DFT results

## ScCl3 (R-3)
HSE06 results
calculated band gap: 5.2 eV